ωB97M-V/C-PCM//B3LYP-D4 with no outer waters and a literature proton hydration energy gives the solution-phase equilibrium [Sn(C6H5O7)(H2O)]⁻ ⇄ [Sn(C6H4O7)(H2O)]²⁻ + H⁺ (solvent: water) (ligand, in any protonation state: citrate) (remark: the same calculation in ωB97M-V/SMD missed its lab check) a pKa at 25 °C of 8.9.

DFT-r2SCAN predicts that an O atom (bonded to 1 In and 2 Ga; 2.71 Å from the defect) at an O vacancy with one H 4.3 Å away (charge -1; as H on metal; the missing O was bonded to 1 In and 2 Ga; the metals nearest to the vacant site are Ga at 1.6 Å, Ga at 1.7 Å, In at 1.8 Å, Ga at 2.7 Å and Ga at 4.2 Å) in amorphous In-Ga mixed oxide with a molar In-to-Ga ratio of 1:1 (remark: such values missed their lab check; a learned potential made the glass; metals trap two of the electrons, and in HSE06 such forms are almost never as stable as charge +1) has a quadrupole coupling C_Q of ¹⁷O of 6.15 MHz and a field-gradient asymmetry η of 0.52.